Calculated properties

Calculations on CaKSiS3 (C2/m) with HSE06 hybrid DFT yield a magnetic moment of 0.00 μB per atom. With r2SCAN meta-GGA, we obtain for TiZnAg2Te4 (I-42m) a magnetic moment of 0.00 μB per atom. With r2SCAN meta-GGA, we obtain for La3Si6N11 (P4bm) a magnetic moment of 0.00 μB per atom. Calculations on Sn2BaS2 (P-3m1) with r2SCAN+rVV10 yield a magnetic moment of 0.00 μB per atom. With r2SCAN meta-GGA, we obtain for ordered CuTaTe0.5Se1.5 (P3m1) a magnetic moment of 0.00 μB per atom. Calculations on ordered In0.5Ga0.5Al4BiSb4 (P3m1) with r2SCANh yield a magnetic moment of 0.00 μB per atom. With r2SCAN meta-GGA, we obtain for Zr4MgN6 (C2/m) a magnetic moment of 0.00 μB per atom. With HSE06 hybrid DFT, we obtain for In2MgP12N22 (Pm) a magnetic moment of 0.00 μB per atom. With r2SCAN meta-GGA, we obtain for Fe6TbGe4 (R-3m) (remark: 4f moments left out) a magnetic moment of 0.00 μB per atom. Calculations on Li4RuBe12Al12 (I-43m) with r2SCAN meta-GGA yield a magnetic moment of 0.00 μB per atom. With r2SCAN meta-GGA, we obtain for VTa2B2 (P4/mbm) a magnetic moment of 0.00 μB per atom. With GGA-PBEsol, we obtain for Hf5ReOs4 (R-3m) a magnetic moment of 0.00 μB per atom.